According to r2SCAN meta-GGA, MgHf3In4 (space group Pmna) has a colour CIELAB (L*) of 79, a colour CIELAB (a*) of 0.00, a colour CIELAB (b*) of 1 and a colour CIELAB (C*) of 1.
At the r2SCAN meta-GGA level, Hf6NbIn5 (space group Cmmm) shows a colour CIELAB (L*) of 77, a colour CIELAB (a*) of 0.00, a colour CIELAB (b*) of 0.00 and a colour CIELAB (C*) of 1.
According to r2SCAN meta-GGA, Sr2Ir3CuSb4 (space group P-4m2) has a colour CIELAB (L*) of 71, a colour CIELAB (a*) of 5, a colour CIELAB (b*) of 7 and a colour CIELAB (C*) of 9.
According to r2SCAN meta-GGA, Sc4IrZn3 (space group P4/mmm) has a colour CIELAB (L*) of 74, a colour CIELAB (a*) of 3, a colour CIELAB (b*) of 4 and a colour CIELAB (C*) of 5.
At the r2SCAN meta-GGA level, WPt (space group Pmma) shows a colour CIELAB (L*) of 77, a colour CIELAB (a*) of 3, a colour CIELAB (b*) of 1 and a colour CIELAB (C*) of 3.
According to r2SCAN meta-GGA, Ba3Ir2Si4 (space group C2/m) has a colour CIELAB (L*) of 67, a colour CIELAB (a*) of 1, a colour CIELAB (b*) of 3 and a colour CIELAB (C*) of 3.
At the r2SCAN meta-GGA level, Ca2NiAl4Ge2 (space group I4/mmm) shows a colour CIELAB (L*) of 76, a colour CIELAB (a*) of 1, a colour CIELAB (b*) of -5 and a colour CIELAB (C*) of 5.
At the r2SCAN meta-GGA level, Nb6RhSb (space group Pm-3) shows a colour CIELAB (L*) of 85, a colour CIELAB (a*) of 1, a colour CIELAB (b*) of 4 and a colour CIELAB (C*) of 4.
At the r2SCAN meta-GGA level, VRhB3 (space group Cmcm) shows a colour CIELAB (L*) of 77, a colour CIELAB (a*) of 4, a colour CIELAB (b*) of -1 and a colour CIELAB (C*) of 4.
According to r2SCAN meta-GGA, LaPtZn2Al (space group Imm2) has a colour CIELAB (L*) of 80, a colour CIELAB (a*) of 2, a colour CIELAB (b*) of 4 and a colour CIELAB (C*) of 5.
According to r2SCAN meta-GGA, Ta4VSi3 (space group I4/mcm) has a colour CIELAB (L*) of 79, a colour CIELAB (a*) of 2, a colour CIELAB (b*) of 2 and a colour CIELAB (C*) of 3.
According to r²SCAN+rVV10, La6SbTe3S2 (space group C2/m) has a colour CIELAB (L*) of 52, a colour CIELAB (a*) of -6, a colour CIELAB (b*) of -7 and a colour CIELAB (C*) of 9.